[r2SCAN+rVV10] BiCu2InSe4 in I-42m, no. 121: average phonon frequency of the Bi atoms = 77 cm^-1, average phonon frequency of the Cu atoms = 108 cm^-1, average phonon frequency of the In atoms = 119 cm^-1, average phonon frequency of the Se atoms = 140 cm^-1
[DFT-r2SCAN] Al8C7Zr in R-3m, no. 166: first moment of the normalized phonon density of states = 457 cm^-1, Debye temperature from the first moment of the phonon density of states = 877 K, width of the widest forbidden frequency range between phonon bands = 36 cm^-1, vibrational zero-point energy = 85.1 meV atom⁻¹, specific heat capacity at constant volume cV (T = 298 K) = 0.684 kJ/(kg K)
[r2SCAN+rVV10] CdDy2Te4 in Fd-3m, no. 227: average phonon frequency of the Dy atoms = 93 cm^-1, average phonon frequency of the Cd atoms = 93 cm^-1, average phonon frequency of the Te atoms = 101 cm^-1
[DFT-r2SCAN] CaMoN3 in C2/m, no. 12: average phonon frequency of the Ca atoms = 200 cm^-1, average phonon frequency of the Mo atoms = 251 cm^-1, average phonon frequency of the N atoms = 509 cm^-1
[r2SCAN+rVV10] As2MgSe4 in R-3m, no. 166: average phonon frequency of the Mg atoms = 216 cm^-1, average phonon frequency of the As atoms = 120 cm^-1, average phonon frequency of the Se atoms = 127 cm^-1
[r2SCAN+rVV10] Bi2SSe2 in R3m, no. 160: average phonon frequency of the Bi atoms = 74 cm^-1, average phonon frequency of the Se atoms = 124 cm^-1, average phonon frequency of the S atoms = 193 cm^-1
[r2SCAN+rVV10] ordered CdSn0.5Ge0.5As2 in I-4, no. 82: average phonon frequency of the Cd atoms = 100 cm^-1, average phonon frequency of the Sn atoms = 134 cm^-1, average phonon frequency of the Ge atoms = 186 cm^-1, average phonon frequency of the As atoms = 171 cm^-1
[DFT-r2SCAN] Dy4FNa5O16Si4 in I-4, no. 82: average phonon frequency of the Na atoms = 172 cm^-1, average phonon frequency of the Dy atoms = 144 cm^-1, average phonon frequency of the Si atoms = 602 cm^-1, average phonon frequency of the O atoms = 471 cm^-1, average phonon frequency of the F atoms = 266 cm^-1